PBE+D3(BJ) run on SnS2 [P4_2/mnm] finished: energy relative to the I4/m structure = 67.04 meV/atom
MS2 run on BiRuFe2O6 [R3] (remark: doubtful: it includes the strain energy of another functional's geometry) finished: energy of formation = -1.16 eV per atom